DFT results

Mg-doped tetragonal (P42/nmc) Hf0.5Zr0.5O2 with Mg on 3.12% of cation sites and compensating vacancies on 1.56% of O sites (lattice-matched to the polar phase's (001) plane under -2% biaxial strain, own minimum-energy orientation, cation disorder from a single Zr16Hf15MgO63 SQS) was studied in r2SCAN+rVV10, where its effective coordination number of oxygen equals 3.3 and its average bond length lav of O equals 2.136 Å.
Within DD-r2SCAN + one-dimensional multiphonon theory with HSE06 coupling, Tc on Ga's site in InGaZnO4 (space group P2/m) (with its cations ordered, net spin 1 μB at charge +3 and 2 μB at charge +2) (remark: the repulsion is overstated; such values missed their lab check badly, and real capture can be far faster) is found to have a hole capture cross-section σp at room temperature via direct multiphonon emission, defect charge q = +2 before capture of 1.2e-21 cm².
Within CCSD(T)//ωB97X-D3(BJ), the gas-phase dissociative ionization e⁻ + AlCl(SMe) → AlCl⁺ + SMe + 2 e⁻ (remark: not checked against measurements) is found to have a thermochemical threshold Eth(0 K) of 11.01 eV.
Within transition-state theory on optB88-vdW//r2SCAN+rVV10, tricarbonyl(trimethylenemethane)ruthenium adsorbed on a full inhibitor layer of bis(dimethylamino)dimethylsilane (bound by SiMe2(NMe2)2 → SiC6H17N2* + ½ H2; 0.7 per nm²) on Co(0001) (clean surface) (cell footprint 1.47 nm²) (remark: not checked against measurements; with estimated vibrations) is found to have an Arrhenius activation energy of molecular desorption at 250 °C of 2.02 eV, a log10 of the first-order rate constant for molecular desorption in s⁻¹ at 150 °C of -5.9, a log10 of the first-order rate constant for molecular desorption in s⁻¹ at 250 °C of -1.3 and a log10 of the first-order rate constant for molecular desorption in s⁻¹ at 350 °C of 1.8.
a two-atom system of uncharged Ca and Hg in free space (pair energy minus the sum of the isolated-atom energies, lowest state found) was studied in scalar-relativistic LDA (remark: not checked against measurements), where its E_int at R = 1.3 Å equals 49.37 eV, its E_int at R = 1.4 Å equals 33.77 eV, its E_int at R = 1.5 Å equals 23.45 eV, its E_int at R = 1.6 Å equals 16.53 eV, its E_int at R = 1.8 Å equals 8.277 eV and its E_int at R = 2 Å equals 4.216 eV.
Within LAK on r2SCAN geometries, an O atom (bonded to 1 In, 1 Ga and 2 Zn at 1.84 to 2.19 Å) in non-crystalline In–Ga–Zn oxide with [In]:[Ga]:[Zn] = 1:3:6 (quenched, defect-free, sample ID 1) (remark: such values missed their lab check; a learned potential made the glass; the sign means little, as η is near 1) is found to have a ¹⁷O C_Q of -3.64 MHz.
Within B3LYP-D4/C-PCM, transition state 3 for aqueous-phase rupture of the Si–N bond by HF in a Si(NH2)2F-NHSiH3 cluster representing silicon nitride (2 further explicit waters, etchant at 1 mol/L, associative path; at this point: H transfer) is found to have a d(Si–N) for the bond to the leaving group of 1.901 Å and an abs(ν_imag) of 326 cm⁻¹.
A Ga atom (neighbours O at 1.81, 1.84, 1.88 and 1.89 Å; nearest metal In at 3.01 Å; 1.97 Å from the defect) at an O vacancy (charge +1; the missing O was bonded to 3 Ga; nearest metals Ga at 1.9 Å, Ga at 2.0 Å, Ga at 2.5 Å, In at 3.2 Å and Ga at 3.3 Å) in indium gallium oxide (amorphous, 1 In per 2 Ga) was studied in HSE06 on r2SCAN geometries (remark: not checked against measurements; a learned potential made the glass; it may ionize in a larger cell; this method's Ga and In couplings were 30 to 70% too small in two measured radicals; the isotropic part lacks core polarization; this form is never the stable one in HSE06), where its Fermi contact term of the ⁶⁹Ga nucleus equals 120 MHz, its ⁶⁹Ga principal HFCC (smallest in magnitude) equals 113 MHz, its ⁶⁹Ga hyperfine principal value (intermediate in magnitude) equals 114 MHz and its principal ⁶⁹Ga HFCC (largest in magnitude) equals 133 MHz.
CF2C(O)CHC(CF3)O* → CF3CCHC(CF2)O* + O* on the Al-terminated θ-CuAl2(001) surface was studied in optB88-vdW//rev-vdW-DF2 (remark: not checked against measurements), where its energy of reaction with all species adsorbed separately equals -1.54 eV.
Within rev-vdW-DF2, single Mg atom on free-standing monolayer 1H-TaS2 with one S of the top layer substituted by O (remark: not checked against measurements) is found to have an Ea for penetration of the sheet from above, from the landing site of 3.73 eV and a ΔE‡ for upward passage through the sheet, relative to the landing site on the lower face of 3.45 eV.
Within transition-state theory on optB88-vdW//r2SCAN+rVV10, bis(ethylcyclopentadienyl)ruthenium adsorbed on a full inhibitor layer of butanethiol (bound by BuSH + OH* → C4H9S* + H2O; 2.7 per nm²), less one molecule per cell, on a-TiO2 with a surface OH coverage of 4.1 per nm² (cell footprint 1.46 nm²) (remark: not checked against measurements; one patch of a glass that a learned potential made; with estimated vibrations) is found to have an Arrhenius activation energy of molecular desorption at 250 °C of 0.98 eV, a log10 of the first-order rate constant for molecular desorption in s⁻¹ at 150 °C of 6.6, a log10 of the first-order rate constant for molecular desorption in s⁻¹ at 250 °C of 8.8 and a log10 of the first-order rate constant for molecular desorption in s⁻¹ at 350 °C of 10.3.
Within HSE06-D3//r2SCAN+rVV10, SiMe3F adsorbed on amorphous HfO2 with 6.7 OH per nm² (molecular adsorption, coverage 0.84 nm⁻²) (remark: not checked against measurements; one small patch, and a learned potential made the glass) is found to have an adsorption energy, negative when adsorption is favourable of -0.98 eV.